First-principles data

Formula  Symmetry  Functional  Formation energy from the elements [eV per atom]
ThOs2B2  Fddd  r2SCAN  -0.57
MnCu3  Pm-3m  r2SCAN  0.01
NiRh3Zn4  P4/mmm  r2SCAN  -0.40
MnFe2Co3  P4/mmm  r2SCAN  -0.23